Simulation summary

transition-state theory on optB88-vdW//r2SCAN+rVV10 (no better than guessing on published processes) predicts that the initial uptake of MoF6 with no inhibitor on bare TiC(100) compared with a-Si₃N₄ terminated by 4.3 NH₂ and 4.3 NH groups per nm² (under 10 Pa of precursor) (remark: r2SCAN+rVV10 missed its lab check on sticking probabilities; first steps on ideal surfaces, not a film's selectivity; one patch of a glass that a learned potential made; the slab has a lower form; this approach missed its lab check on selectivity; uptake on TiC(100) may be too high) has a base-10 logarithm of the TiC(100)-to-Si₃N₄ uptake rate ratio at 250 °C of 0.5 and a base-10 logarithm of the TiC(100)-to-Si₃N₄ uptake rate ratio at 400 °C of 1.8.